DFT results

Tl2O in R-3m / r2SCAN+rVV10 / lowest optical phonon frequency ω_opt(Γ) 17 cm⁻¹ / highest optical phonon frequency for q → 0 including the nonanalytic term 412 cm⁻¹ / mean infrared-active phonon frequency 156 cm⁻¹
Ba2BiNbO6 in R-3 / r2SCAN+rVV10 / lowest optical phonon frequency ω_opt(Γ) 24 cm⁻¹ / highest optical phonon frequency for q → 0 including the nonanalytic term 761 cm⁻¹
Li2HgOCl2 in Cmc21 / r2SCAN+rVV10 / lowest optical phonon frequency ω_opt(Γ) 46 cm⁻¹ / highest optical phonon frequency for q → 0 including the nonanalytic term 654 cm⁻¹ / mean infrared-active phonon frequency 79 cm⁻¹
YSeF in Cmcm / r2SCAN+D4 / lowest optical phonon frequency ω_opt(Γ) 66 cm⁻¹ / highest optical phonon frequency for q → 0 including the nonanalytic term 521 cm⁻¹
LiSrSb in P63/mmc / r2SCAN+rVV10 / lowest optical phonon frequency ω_opt(Γ) 81 cm⁻¹ / highest optical phonon frequency for q → 0 including the nonanalytic term 386 cm⁻¹ / mean infrared-active phonon frequency 90 cm⁻¹
defect chalcopyrite CdAl2Te4 / r2SCAN+rVV10 / lowest optical phonon frequency ω_opt(Γ) 53 cm⁻¹ / highest optical phonon frequency for q → 0 including the nonanalytic term 338 cm⁻¹
LaZn3P3 in P63/mmc / r2SCAN+rVV10 / lowest optical phonon frequency ω_opt(Γ) -30 cm⁻¹ / maximum zone-center phonon frequency without the nonanalytic correction 360 cm⁻¹
HfSiO4 in I41/amd / r2SCAN+rVV10 / lowest optical phonon frequency ω_opt(Γ) 137 cm⁻¹ / highest optical phonon frequency for q → 0 including the nonanalytic term 1116 cm⁻¹
NaAlS2 in Pna21 / r2SCAN+rVV10 / lowest optical phonon frequency ω_opt(Γ) 74 cm⁻¹ / highest optical phonon frequency for q → 0 including the nonanalytic term 543 cm⁻¹ / mean infrared-active phonon frequency 208 cm⁻¹
Ag3NbTe4 in P-43m / r2SCAN+rVV10 / lowest optical phonon frequency ω_opt(Γ) 36 cm⁻¹ / highest optical phonon frequency for q → 0 including the nonanalytic term 236 cm⁻¹
TlPbTeI in Cmc21 / r2SCAN+rVV10 / lowest optical phonon frequency ω_opt(Γ) 18 cm⁻¹ / highest optical phonon frequency for q → 0 including the nonanalytic term 126 cm⁻¹ / mean infrared-active phonon frequency 34 cm⁻¹
LiAlF4 in I-4 / r2SCAN+rVV10 / lowest optical phonon frequency ω_opt(Γ) 37 cm⁻¹ / highest optical phonon frequency for q → 0 including the nonanalytic term 850 cm⁻¹
Li2Si3O7 in Pbcm / r2SCAN+rVV10 / lowest optical phonon frequency ω_opt(Γ) 56 cm⁻¹ / highest optical phonon frequency for q → 0 including the nonanalytic term 1268 cm⁻¹
LiAsF6 in R-3 / r2SCAN+rVV10 / lowest optical phonon frequency ω_opt(Γ) 125 cm⁻¹ / highest optical phonon frequency for q → 0 including the nonanalytic term 759 cm⁻¹
chalcopyrite In0.5Al0.5As in I-42d / r2SCAN+rVV10 / lowest optical phonon frequency ω_opt(Γ) 66 cm⁻¹ / highest optical phonon frequency for q → 0 including the nonanalytic term 376 cm⁻¹
LiBiCl4 in P2/c / r2SCAN+rVV10 / lowest optical phonon frequency ω_opt(Γ) 46 cm⁻¹ / highest optical phonon frequency for q → 0 including the nonanalytic term 316 cm⁻¹ / mean infrared-active phonon frequency 112 cm⁻¹